Crystal  Case  Theory  Remark  Reaction energy without zero-point or thermal corrections [eV]  Thermodynamic driving force as ΔG of reaction at 200 °C, each gas at 1 bar [eV]  Thermodynamic driving force as ΔG of reaction at 300 °C, each gas at 1 bar [eV]  Thermodynamic driving force as ΔG of reaction at 400 °C, each gas at 1 bar [eV]
reaction Ir(acac)(CO)2(g) + 3 H2O(g) → Ir(s) + 7 CO(g) + 13/2 H2(g)  acac: acetylacetonate  optB88-vdW//rev-vdW-DF2  this method missed its lab check, putting depositions too far uphill  9.11  1.28  -0.01  -1.31
reaction Pt(MeCp)(CH3)3(g) + SiH2Cl2(g) → PtSi(s) + cyclo[C(CH2)CHCHCHCH](g) + 3/2 C2H4(g) + 2 H2(g) + 2 HCl(g)  -  r²SCAN+rVV10//rev-vdW-DF2  this method missed its lab check, putting depositions too far uphill  2.08  -1.13  -1.69  -2.26
reaction Rh(C2H4)2Cp(g) + 9 O2(g) → Rh(s) + 9 CO2(g) + 13/2 H2(g)  -  rev-vdW-DF2  this method missed its lab check, putting depositions too far uphill  -36.20  -39.87  -40.45  -41.06
overall ALD reaction Mo(C6H6)2(g) + 24 H2O(g) → Mo(s) + 12 CO2(g) + 30 H2(g)  -  rev-vdW-DF2  this method missed its lab check, putting depositions too far uphill  9.58  -4.26  -6.06  -7.95
the reaction MoO2Cl2(g) + 5 SiH2I2(g) → MoSi2(s) + SiCl2(g) + 2 SiO(g) + 5 H2(g) + 10 I(g)  -  RPBE//rev-vdW-DF2  this method missed its lab check, putting depositions too far uphill  18.45  12.17  10.90  9.64
the reaction Ru(Me-amd)2(CO)2(g) + Si2H6(g) → Ru(s) + 2 SiH3N(C(CH3)(NCH3))(CH3)(g) + 2 CO(g)  Me-amd: N,N'-dimethylacetamidinate  optB88-vdW//rev-vdW-DF2  this method missed its lab check, putting depositions too far uphill  0.81  -0.65  -0.94  -1.22
reaction WO2Cl2(g) + 5/3 Si3H8(g) → WSi2(s) + SiCl2(g) + 2 SiO(g) + 20/3 H2(g)  -  rev-vdW-DF2  this method missed its lab check, putting depositions too far uphill  1.58  -2.51  -3.28  -4.05
reaction 3 [Al(N(CH3)2)3]2(g) + Ru(tmm)(CO)3(g) → RuAl6(s) + 53/6 HN(CH3)2(g) + 55/6 CH3NCH2(g) + 4/3 CH3CCH(g) + 3 CO(g) + 1/2 H2(g)  tmm: trimethylenemethane  rev-vdW-DF2  this method missed its lab check, putting depositions too far uphill  23.25  6.73  3.58  0.46
reaction 1.321 TaSi2(s) + TaI5(g) → 0.4643 Ta5Si3(s) + 5/4 SiI4(g)  -  optB88-vdW//rev-vdW-DF2  this method missed its lab check, putting depositions too far uphill  -0.08  -0.26  -0.29  -0.32
the reaction 16/3 RuAl(s) + [RuCl2(CO)3]2(g) → 2 Al2O3(s) + 4/3 AlCl3(s) + 22/3 Ru(s) + 6 C(s)  -  optB88-vdW//rev-vdW-DF2  this method missed its lab check, putting depositions too far uphill  -21.85  -19.33  -18.83  -18.31
reaction 16/3 RuAl(s) + [RuCl2(CO)3]2(g) → 2 Al2O3(s) + 22/3 Ru(s) + 6 C(s) + 2/3 [AlCl3]2(g)  -  rev-vdW-DF2  this method missed its lab check, putting depositions too far uphill  -19.95  -18.26  -17.92  -17.56
the reaction NiCp(NO)(g) + 2 SiH4(g) → NiSi2(s) + 1/3 CpH(g) + 2/3 C2H2(g) + HCN(g) + CO(g) + 13/3 H2(g)  -  RPBE//rev-vdW-DF2  this method missed its lab check, putting depositions too far uphill  0.56  -2.52  -3.09  -3.66
reaction Mo(s) + MoOCl3(g) → 3/2 MoCl2(s) + 1/2 MoO2(s)  -  optB88-vdW//rev-vdW-DF2  this method missed its lab check, putting depositions too far uphill  -2.76  -1.45  -1.20  -0.94
the reaction 1/2 [RhCl3]2(g) + 3 SiH3Cl(g) → RhSi(s) + 2 SiHCl3(g) + 7/2 H2(g)  -  optB88-vdW//rev-vdW-DF2  this method missed its lab check, putting depositions too far uphill  -5.75  -6.62  -6.77  -6.93
the reaction Ir(EtCp)(cod)(g) + Al(C2H5)3(g) → IrAl(s) + cyclo[C(CCH2)CHCHCHCH](g) + 7 C2H4(g) + H2(g)  cod: 1,5-cyclooctadiene  optB88-vdW//rev-vdW-DF2  this method missed its lab check, putting depositions too far uphill  4.83  -1.21  -2.31  -3.41
the reaction Co(CH2CHCH2)(CO)3(g) + Al(C2H5)3(g) → CoAl(s) + 9/2 C2H4(g) + 3 CO(g) + H2(g)  -  rev-vdW-DF2  this method missed its lab check, putting depositions too far uphill  4.18  -0.57  -1.45  -2.31